DFT results

Compound  Symmetry  Case  Method  Result  experiment
Hg3As4O12  P-31m, #162  -  r²SCAN+rVV10  density 7.04 g/cm³; energy above competing phases 0 meV/atom; cohesive energy 3.71 eV/atom  -
NaYPd2 intermetallic  Fm-3m, #225  -  DFT (r2SCAN)  density 6.85 g/cm³; cohesive energy 3.86 eV/atom; states at Fermi level 0.362 per eV per atom  -
Sr(NH2)2  I4_1/amd, #141  -  DFT (r2SCAN)  density 2.41 g/cm³; energy above competing phases -99 meV/atom; cohesive energy 3.60 eV/atom  density = 2.45 g/cm³ (anatase type, pycnometry)
TlTeO2F  Cm  -  DFT (LDA)  density 7.46 g/cm³  -
Cs5(N3)Cl4  P4/mmm, #123  -  r²SCAN+rVV10  density 3.89 g/cm³; energy above competing phases 8 meV/atom; cohesive energy 3.60 eV/atom  -
Li7Ba2Au intermetallic  Amm2, #38  -  DFT (PBEsol)  density 3.29 g/cm³; states at Fermi level 0.62 per eV per atom  -
TlBH4  Pnma, #62  -  DFT (r2SCAN)  density 4.70 g/cm³; energy above competing phases 5 meV/atom; cohesive energy 3.02 eV/atom  -
SrGaSn intermetallic  P6_3mc, #186  -  DFT (PBE)  density 5.18 g/cm³; energy above competing phases 24 meV/atom; cohesive energy 2.99 eV/atom; states at Fermi level 0.30 per eV per atom  -
Ge4Te3I2  P-3m1, #164  -  r²SCAN+D4  density 5.79 g/cm³  -
niobium oxide (Nb2O5)  Pmm2, #25  without spin polarization  DFT (r2SCAN)  density 4.46 g/cm³; cohesive energy 6.66 eV/atom  Nb2O5 (phase not stated): density = 4.47 g/cm³ (theoretical (fully dense)), cohesive energy = 6.85 eV per atom (atomization enthalpy at 298 K, from measured heats, thermochemical cycle)
zirconium tin nitride (ZrSnN2)  R-3m, #166  -  DFT (r2SCAN)  density 6.94 g/cm³; cohesive energy 5.29 eV/atom  -
NbPt intermetallic  P4/mmm, #123  -  DFT (r2SCAN)  density 14.80 g/cm³; energy above competing phases -56 meV/atom; cohesive energy 6.77 eV/atom; states at Fermi level 0.56 per eV per atom  -
Ca6HgSI6Br6  R-3, #148  -  DFT (r2SCAN)  density 4.06 g/cm³; energy above competing phases 55 meV/atom; cohesive energy 3.42 eV/atom  -
CaSnSiS4  P2_1, #4  -  r²SCAN+rVV10  density 3.27 g/cm³; energy above competing phases 51 meV/atom; cohesive energy 4.41 eV/atom  -
InO(OH)  Pmn2_1, #31  -  r²SCAN+rVV10  density 6.18 g/cm³; energy above competing phases -10 meV/atom  density = 6.25 g/cm³ (X-ray density)
CsPb7 intermetallic  R-3m, #166  -  DFT (r2SCAN)  density 8.79 g/cm³; energy above competing phases 65 meV/atom; cohesive energy 2.62 eV/atom; states at Fermi level 0.45 per eV per atom  -